Computed values

crystal	case	theory	remark	result
aqueous cleavage of the Si-H bond of SiH-H on an edge of a ten-atom cage cut from silicon and capped with H, as on a (100) face (a cluster model of silicon) by OH⁻	associative pathway, 3 additional explicit waters, etchant concentration 1 mol/L	PBE0-D3(BJ)/SMD//B3LYP-D4	this method missed its lab check; in ωB97M-V/SMD it lies below a neighboring minimum, so is no barrier from that side	Gibbs free energy of TS3 (H transfer) relative to the separated reactants at 25 °C 45.2 kJ mol⁻¹
Si–O bond cleavage in SiF3-OSi(OH)3 (a cluster model of SiO2) by HF in aqueous solution	associative pathway, 3 additional explicit waters, etchant concentration 1 mol/L	PBE0-D3(BJ)/SMD//B3LYP-D4	this method missed its lab check; in ωB97M-V/SMD it lies below a neighboring minimum, so is no barrier from that side	Gibbs free energy of TS3 (H transfer) relative to the separated reactants at 25 °C 9.8 kJ mol⁻¹
Ge(OH)F2–OGe(OH)3 + H2O (aqueous Ge–O cleavage, GeO2 cluster model)	associative reaction in pure water with 3 more waters included explicitly	LC-ωPBE-D3(BJ)/SMD//B3LYP-D4	this method missed its lab check; in ωB97M-V/SMD it lies below a neighboring minimum, so is no barrier from that side	Gibbs free energy of TS3 (H transfer) relative to the separated reactants at 25 °C 3.6 kJ mol⁻¹; ΔG(isolated reactants → H-transfer TS4) at 25 °C 10.7 kJ mol⁻¹
aqueous cleavage of the Si-O bond of Si(OPO(OH)2)(OSiH3)2-OSiH3 (a cluster model of SiO2) by water	associative reaction in pure water with 3 more waters included explicitly	PBE0-D3(BJ)/SMD//B3LYP-D4	this method missed its lab check; in ωB97M-V/SMD it lies below a neighboring minimum, so is no barrier from that side	Gibbs free energy of TS3 (H transfer) relative to the separated reactants at 25 °C 31.0 kJ mol⁻¹
aqueous cleavage of the Si-Si bond of Si(AsH2)(SiH3)(OH)-SiH3 (a cluster model of silicon with arsenic) by HF2⁻	associative pathway, 3 additional explicit waters, etchant concentration 1 mol/L	r2SCAN-D4/SMD//B3LYP-D4	this method missed its lab check; in ωB97M-V/SMD it lies below a neighboring minimum, so is no barrier from that side	Gibbs free energy of TS3 (3 H transfers) relative to the separated reactants at 25 °C 46.7 kJ mol⁻¹
the aqueous cleavage of the Ta-O bond of TaO(OH)2-OTaO(OH)2 (a cluster model of Ta2O5) by H2SO4	3 further explicit waters, etchant at 1 mol/L, its parts already together, a path on which the metal first binds the new group	LC-ωPBE-D3(BJ)/SMD//B3LYP-D4	this method missed its lab check; in ωB97M-V/SMD it lies below a neighboring minimum, so is no barrier from that side; includes the metal's uptake of water; the metal may hold too few waters; forms with a further bridge, which can be much lower, were left out	Gibbs free energy of TS3 (H transfer) relative to the separated reactants at 25 °C -92.6 kJ mol⁻¹
aqueous cleavage of the Si-N bond of Si(NH2)2F-NHSiH3 (a cluster model of silicon nitride) by H2O2 (keeping its O-O bond)	associative pathway, 3 additional explicit waters, etchant concentration 1 mol/L	r2SCAN-D4/SMD//B3LYP-D4	this method missed its lab check; in ωB97M-V/SMD it lies below a neighboring minimum, so is no barrier from that side	Gibbs free energy of TS3 (2 H transfers) relative to the separated reactants at 25 °C 20.3 kJ mol⁻¹; ΔG(isolated reactants → H-transfer TS4) at 25 °C -28.1 kJ mol⁻¹; Gibbs energy of the sixth transition state relative to the separated reactants (H transfer, 25 °C) -33.6 kJ/mol
aqueous cleavage of the Si-N bond of Si(SiH3)(NH2)2-NHSiH3 (a cluster model of silicon-rich nitride) by F⁻	associative pathway, 3 additional explicit waters, etchant concentration 1 mol/L	r2SCAN-D4/SMD//B3LYP-D4	this method missed its lab check; the vibrations don't confirm a saddle	relative Gibbs energy of TS3 (Si-N scission, 25 °C, separated reactants = 0) 69.2 kJ mol⁻¹
aqueous cleavage of the Si-O bond of Si(OH)2F-OSiH3 (a cluster model of SiO2) by water (helped by acetic acid)	associative pathway, 3 additional explicit waters, etchant concentration 1 mol/L	ωB97M-V/C-PCM//B3LYP-D4	this method missed its lab check; in ωB97M-V/SMD it lies below a neighboring minimum, so is no barrier from that side	Gibbs free energy of TS3 (H transfer) relative to the separated reactants at 25 °C 58.0 kJ mol⁻¹
the aqueous cleavage of the Ga-As bond of Ga(OH)2(H2O)-AsH2 (a cluster model of GaAs) by H3PO4	3 further explicit waters, etchant at 1 mol/L, a path on which the metal first binds the new group	ωB97M-V/C-PCM//B3LYP-D4	this method missed its lab check; in ωB97M-V/SMD it lies below a neighboring minimum, so is no barrier from that side; includes the metal's uptake of water; the metal may hold too few waters	relative Gibbs energy of TS3 (Ga-As scission, 25 °C, separated reactants = 0) -8.5 kJ mol⁻¹
aqueous-phase reaction Ge(SiH3)2(OH)-GeH3 + HF2⁻ (Ge–Ge cleavage, SiGe cluster model)	with 3 extra water molecules treated explicitly, 1 mol L⁻¹ etchant, direct pathway involving no adduct	PBE0-D3(BJ)/SMD//B3LYP-D4	this method missed its lab check; in ωB97M-V/SMD it lies below a neighboring minimum, so is no barrier from that side	Gibbs free energy of TS3 (H transfer) relative to the separated reactants at 25 °C 131.8 kJ mol⁻¹
Ga–P bond cleavage in Ga(OH)2(H2O)-PH2 (a cluster model of GaP) by HBr in aqueous solution	3 extra explicit H2O, [preassociated etchant] = 1 M, via initial coordination of the entering group to the metal	LC-ωPBE-D3(BJ)/SMD//B3LYP-D4	this method missed its lab check; in ωB97M-V/SMD it lies below a neighboring minimum, so is no barrier from that side; includes the metal's uptake of water; the metal may hold too few waters	relative Gibbs energy of TS3 (Ga-P scission, 25 °C, separated reactants = 0) -31.6 kJ mol⁻¹
the aqueous cleavage of the Si-O bond of Si(OH)F2-OSiH3 (a cluster model of SiO2) by HF2⁻	6 further explicit waters, etchant at 1 mol/L, associative path	ωB97M-V/C-PCM//B3LYP-D4	this method missed its lab check; in ωB97M-V/SMD it lies below a neighboring minimum, so is no barrier from that side	Gibbs free energy of TS3 (H transfer) relative to the separated reactants at 25 °C -1.6 kJ mol⁻¹